{"compound": "HfO₈Zr₃", "space_group": "P4̄m2", "method": "GW (G₀W₀@PBEsol)", "theoretical band gap [eV]": 5.7}
{"compound": "orthorhombic magnesium silicon nitride", "system": "on the lattice of MnSiN2", "expt.": "unstrained MgSiN2 (Pna21): band gap = 5.6 eV (X-ray emission and absorption)", "method": "PBEsol", "theoretical band gap [eV]": 4.3}
{"compound": "C₂GeSi", "space_group": "P6̄m2", "system": "at 4 GPa", "method": "GFN1-xTB (tight binding)", "remark": "doubtful: it relaxed to a cell whose proportions differ from the given one's by over 8%", "theoretical band gap [eV]": 2.0}
{"compound": "MoSe₈W₃", "space_group": "P6̄m2", "method": "HSEsol", "theoretical band gap [eV]": 1.4}